When the reaction Co(CH3)* + Cl* + CH4(g) → Co(CH3)2* + HCl(g) at the added Co atom (originally bonded to 4 Cl) on CoCl2(10-14) surface with one added formula unit of CoCl2 (1.49 nm² supercell) is calculated with HSE06-D3(BJ)//r2SCAN+rVV10 (remark: not checked against measurements; another spin state is close in energy), the reaction energy of the ligand uptake step is 2.84 eV.
When the reaction Hf* + PMe3(g) → Hf(PMe3)* at a top Hf atom (originally bonded to 5 F and 1 O) on amorphous HfO2 with 6.7 F per nm² (1.19 nm² cell) is calculated with HSE06-D3(BJ)//r2SCAN+rVV10 (remark: not checked against measurements; a state may be metastable; one patch of a glass that a learned potential made; the surface is metastable, as it has a lower form), the reaction energy of the ligand uptake step is -1.40 eV.
When the reaction Zr(acac)* + F* + Hacac(g) → Zr(acac)2* + HF(g) at a top Zr atom (originally bonded to 6 F) on β-ZrF4(100) (1.54 nm² cell) is calculated with RPBE//r2SCAN+rVV10 (remark: not checked against measurements; crowded by its periodic images), the reaction energy of the ligand uptake step is 1.22 eV.
We ran HSE06-D3(BJ)//r2SCAN+rVV10 on the reaction La(acac)* + F* + Hacac(g) → La(acac)2* + HF(g) at a top La atom (originally bonded to 9 F) on (0001) LaF3 surface (1.33 nm² supercell) (remark: not checked against measurements; a state may be metastable) and found that its reaction energy of the ligand uptake step is -0.02 eV.
When the reaction Al(NMe3)* + NMe3(g) → Al(NMe3)2* at the added Al atom (originally bonded to 5 F) on α-AlF3(01-12) carrying one AlF3 adspecies (1.92 nm² supercell) is calculated with ωB97M-V//r2SCAN+rVV10 (remark: not checked against measurements; a state may be metastable), the reaction energy of the ligand uptake step is -1.12 eV.
When the reaction InCl3* + PEt3(g) → InCl3(PEt3)* at a top In atom (originally bonded to 5 O) on clean bixbyite In2O3(111) (1.78 nm² supercell) is calculated with RPBE//r2SCAN+rVV10 (remark: not checked against measurements; a state may be metastable; the last uptake includes an O atom's return to its site), the reaction energy of the ligand uptake step is -0.88 eV.
When the reaction NiCl* + F* + HCl(g) → NiCl2* + HF(g) at a top Ni atom (originally bonded to 5 F) on NiF2(110) (1.20 nm² cell) is calculated with RPBE//r2SCAN+rVV10 (remark: not checked against measurements; a state may be metastable), the reaction energy of the ligand uptake step is 0.15 eV.
We ran RPBE//r2SCAN+rVV10 on the reaction TiCl* + F* + SiCl4(g) → TiCl2* + SiFCl3(g) at a top Ti atom (originally bonded to 4 O and 2 F) on fluorinated anatase TiO2(101) with an F coverage of 10.3 nm⁻² (1.16 nm² supercell) (remark: not checked against measurements; a state may be metastable) and found that its reaction energy of the ligand uptake step is 0.11 eV.
When the reaction AlH* + F* + H2(g) → AlH2* + HF(g) at a top Al atom (originally bonded to 2 O and 2 F) on amorphous Al2O3 with 7.2 F/nm² (1.11 nm² supercell) is calculated with ωB97M-V//r2SCAN+rVV10 (remark: not checked against measurements; a state may be metastable; one patch of a glass that a learned potential made; the surface is metastable, as it has a lower form), the reaction energy of the ligand uptake step is 2.13 eV.
When the reaction Si* + F* + SiCl4(g) → SiCl* + SiFCl3(g) at a top Si atom (originally bonded to 3 O and 1 F) on α-cristobalite SiO2(101), θ(F) = 4.9 nm⁻² (1.63 nm² supercell) is calculated with RPBE//r2SCAN+rVV10 (remark: not checked against measurements), the reaction energy of the ligand uptake step is 0.06 eV.
We ran r2SCAN+rVV10 on the reaction Cu* + Hhfac(g) → Cu(hfac)* + 0.5 H2(g) at the added Cu atom (originally bonded to 3 Cu) on Cu(111) (one adatom) (1.37 nm² supercell) (remark: not checked against measurements) and found that its reaction energy of the ligand uptake step is -1.37 eV.
When the reaction ZnCl2(py)* + pyridine(g) → ZnCl2(py)2* (py = pyridine) at a top Zn atom (originally bonded to 3 O) on wurtzite-type ZnO(10-10), clean surface (1.34 nm² supercell) is calculated with HSE06-D3(BJ)//r2SCAN+rVV10 (remark: not checked against measurements; a state may be metastable), the reaction energy of the ligand uptake step is -1.01 eV.